Calculated properties

r2SCAN+rVV10 predicts that ZrCl4 adsorbed on hydroxylated α-Al2O3(0001), with 5.1 terminal OH and 5.1 bridging OH per nm² (adsorbed as the whole molecule, 0.73 per square nanometre) (remark: a bond of the surface opens) has a shortest bond from adsorbate Zr to surface O of 2.32 angstrom, a d_min(H···Cl) for O-H···Cl hydrogen bonds donated by the surface of 2.18 angstrom and a largest change in Zr-Cl bond length on adsorption of 0.146 angstrom.